Calculated properties

Formula & Case & Method & Sn-Ge distance at the transition state (a bond that the reaction forms) [Å] & H-H distance at the transition state (a bond that the reaction forms) [Å] & Sn-H distance at the transition state (a bond that the reaction breaks) [Å] & Ge-H distance at the transition state (a bond that the reaction breaks) [Å] & Lower bound on the transition state's imaginary frequency [cm-1] \\
\hline
Si(001)-(2×1)-H surface & reaction SnH4(g) + H* → SnH3* + H2(g) (exchange with a surface group; the two bonds swap partners) at a surface Ge atom next to Si, 2.36 nm² surface cell & r2SCAN+rVV10 & 3.56 & 0.82 & 2.27 & 2.26 & 273 \\